When InBP2 (P3m1) is calculated with DFT (PBE) (remark: without LO-TO splitting), the highest-frequency Γ mode without LO–TO splitting is 693 cm⁻¹. We ran PET-OMat-S (machine-learned potential) on MoGeSi (I4mm) (remark: without LO-TO splitting) and found that its highest-frequency Γ mode without LO–TO splitting is 336 cm⁻¹. When ScInN2 (R-3m) is calculated with DFT (PBEsol) (remark: without LO-TO splitting), the highest-frequency Γ mode without LO–TO splitting is 611 cm⁻¹. When PtNiAl3 intermetallic (P3m1) is calculated with DFT (PBE) (remark: without LO-TO splitting), the highest-frequency Γ mode without LO–TO splitting is 368 cm⁻¹.